Calculations on CO adsorbate on bixbyite Y2O3(111) bearing 3.1 bridging F per nm² from fluorination (molecular adsorption, coverage 0.52 nm⁻²) with HSE06-D3//r2SCAN+rVV10 (remark: not checked against measurements) yield an E_slab+ads − E_slab − E_ads,free of -0.46 eV. Calculations on GeH4 adsorbed at the bare (0001) face of α-Al2O3 (molecular adsorption, coverage 0.73 nm⁻²) with ωB97M-V//r2SCAN+rVV10 (remark: not checked against measurements) yield an E_slab+ads − E_slab − E_ads,free of -0.52 eV. With HSE06-D3//r2SCAN+rVV10, we obtain for HCOOH adsorbed on the clean m-ZrO2(-111) surface (molecular adsorption, coverage 0.75 nm⁻²) (remark: at best metastable, as a reacted form is lower in r2SCAN+rVV10) an E_slab+ads − E_slab − E_ads,free of -1.61 eV. Calculations on acetone adsorbed on a free monolayer of MoS2 (coverage 0.72 per nm², intact) with r2SCAN+rVV10 (remark: not checked against measurements) yield an E_slab+ads − E_slab − E_ads,free of -0.35 eV. With HSE06-D3//r2SCAN+rVV10, we obtain for SiMe3(NMe2) adsorbed on Si(100)-(2×1), with one F on each dimer atom (molecular adsorption, coverage 0.85 nm⁻²) (remark: not checked against measurements) an E_slab+ads − E_slab − E_ads,free of -0.55 eV. With HSE06-D3//r2SCAN+rVV10, we obtain for HfI4 adsorbed on amorphous HfO2 with 6.7 OH per nm² (coverage 0.84 per nm², intact) (remark: not checked against measurements; one small patch, and a learned potential made the glass) an E_slab+ads − E_slab − E_ads,free of -3.44 eV. Calculations on SiMe3(NMe2) adsorbed on bare rutile TiO2(110) (molecular adsorption, coverage 0.87 nm⁻²) with rev-vdW-DF2//r2SCAN+rVV10 (remark: not checked against measurements; depends on the slab's thickness) yield an E_slab+ads − E_slab − E_ads,free of -0.92 eV. Calculations on GaMe3 adsorbed on α-cristobalite SiO2(101) with 2.4 OSiMe3 and 2.4 OH per nm² (molecular adsorption, coverage 0.61 nm⁻²) with ωB97M-V//r2SCAN+rVV10 (remark: not checked against measurements; distant slab atoms move, so it may depend on the cell's size; one of several forms of this termination) yield an E_slab+ads − E_slab − E_ads,free of -0.75 eV. With rev-vdW-DF2, we obtain for HCHO on clean Ru(0001) (molecular adsorption, coverage 0.99 nm⁻²) (remark: the same calculation in r2SCAN+rVV10 missed its lab check) an E_slab+ads − E_slab − E_ads,free of -1.39 eV. With rev-vdW-DF2//r2SCAN+rVV10, we obtain for atomic F adsorbed on 4H-SiC(0001), with one OH on each top Si atom (coverage 1.02 per nm²) (remark: not checked against measurements; a self-trapped state could be lower; the gap nearly closes, so it's sensitive to the cell and method; an idealized termination) an E_slab+ads − E_slab − E_ads,free of -2.22 eV and an adsorption energy using one-half the total energy of free F2 as the zero of -1.05 eV. With rev-vdW-DF2, we obtain for CH2NH adsorbed on Ir(111) (remark: this method missed its lab check) a chemisorption or physisorption energy (negative if bound) of -1.91 eV and a formation energy referenced to gas-phase CH4, NH3 and H2 of 0.49 eV. With r2SCAN+rVV10, we obtain for AlMe2Cl adsorbed on bare bixbyite In2O3(111) (molecular adsorption, coverage 0.56 nm⁻²) (remark: not checked against measurements; counts from the monomer, though the vapour can be largely dimers) an E_slab+ads − E_slab − E_ads,free of -3.10 eV.